Calculated properties

We ran r2SCAN meta-GGA on CoGaAsO [P4/nmm, No. 129] and found that its cobalt 3d occupation number per atom is 7.9, its mean energy of the filled cobalt 3d states measured from the Fermi level is -1.79 eV, its gallium 4s occupation number per atom is 0.9, its mean energy of the filled gallium 4s states measured from the Fermi level is -5.07 eV, its gallium 4p occupation number per atom is 1.0 and its mean energy of the filled gallium 4p states measured from the Fermi level is -4.02 eV.

When La3CoIn [Pm-3m] is calculated with r2SCAN meta-GGA, the lanthanum 5d occupation number per atom is 2.2, the mean energy of the filled lanthanum 5d states measured from the Fermi level is -1.70 eV, the lanthanum 4f occupation number per atom is 0.2, the mean energy of the filled lanthanum 4f states measured from the Fermi level is -1.39 eV, the cobalt 3d occupation number per atom is 7.9 and the mean energy of the filled cobalt 3d states measured from the Fermi level is -2.28 eV.

When Mg2B [R3m, No. 160] is calculated with r2SCAN meta-GGA, the boron 2p occupation number per atom is 3.0 and the mean energy of the filled boron 2p states measured from the Fermi level is -4.16 eV.

When Ta2Co2GaSb [I-42d, No. 122] is calculated with r2SCAN meta-GGA, the tantalum 5d occupation number per atom is 4.0, the barycentre of the filled part of the Ta 5d band referenced to the valence band edge Ev is -2.07 eV, the cobalt 3d occupation number per atom is 8.0, the barycentre of the filled part of the Co 3d band referenced to the valence band edge Ev is -1.62 eV, the gallium 4s occupation number per atom is 1.2 and the barycentre of the filled part of the Ga 4s band referenced to the valence band edge Ev is -6.55 eV.